{"formula": "K2ZnSn", "sg": "Cmcm, #63", "xc": "r²SCAN shifted to the HSE06 gap", "calculated blueshift of the absorption onset from the bandgap [eV]": 0.37, "lowest photon energy with direct absorption coefficient α_dir ≥ 10 μm⁻¹ [eV]": 1.75, "589 nm absorption coefficient due to k-conserving transitions [per μm]": 41, "ideal solar cell efficiency for a 0.5 μm thick absorber with direct absorption only [%]": 14.1}
{"formula": "BaCeCuTeS2", "sg": "Cmcm", "xc": "r²SCAN+rVV10", "magnetization M [Bohr magnetons per atom]": 0.00}
{"formula": "C4H4N2", "sg": "Pna2_1, #33", "xc": "r²SCAN+rVV10", "energy above the hull (EAH) [meV per atom]": 246, "atomization energy per atom [eV per atom]": 4.94, "density [g/cm3]": 1.40}
{"formula": "CaNb2N4", "sg": "Cmcm, #63", "xc": "r²SCAN", "abs(CQ) for Nb [MHz]": 26.4, "highest pure quadrupole resonance frequency of niobium [MHz]": 4.38}